Calculated properties

At the PBEsol + dilute-defect thermodynamics level, Al₄Ca [I4/mmm, no. 139] (0.2 at.% Al-rich) (remark: the same calculation in r2SCAN missed its lab check on diffusion in compounds; a lower path may exist) shows an effective activation energy for Ca-vacancy-mediated diffusion in the basal plane at 300 °C (formation + migration) of 3.00 eV, a total effective activation energy Q for diffusion perpendicular to the c axis by the Al antisite/vacancy defect pair at 300 °C, sum of formation and migration terms of 2.01 eV, an effective activation energy for divacancy-mediated diffusion in the basal plane at 300 °C (formation + migration) of 2.70 eV and an in-plane (basal) effective diffusion activation energy for interstitial Ca at 300 °C, sum of formation and migration energies of 5.21 eV.
At the PBEsol + dilute-defect thermodynamics level, CaSi [Cmcm, no. 63] (0.2 at.% Si-rich) (remark: the same calculation in r2SCAN missed its lab check on diffusion in compounds) shows an apparent activation energy for diffusion parallel to c by the Ca vacancy mechanism at 300 °C, formation and migration energies combined of 1.77 eV, an apparent activation energy for diffusion parallel to c by the Si vacancy mechanism at 300 °C, formation and migration energies combined of 3.08 eV, an Arrhenius activation energy of Dc for the Ca antisite-vacancy pair at 300 °C, including defect formation and migration of 8.49 eV, a Q2V,eff (∥ c, 300 °C), E_f,2V + Em,2V of 3.62 eV and an Ea,eff for Ca_i-mediated diffusion along [001] at 300 °C (formation + migration) of 5.62 eV.